Hf2SnS2Se4 (space group P3m1), As substituting for Se (site 2 of 4), 1 in 16
functional: r2SCAN+D3(BJ)
remark: doubtful: the moment doesn't fit the electron count, so bands are partly filled on this k-mesh
total magnetic moment per cell: 0.556 μB
maximum spin magnetic moment on a single atom: 0.140 μB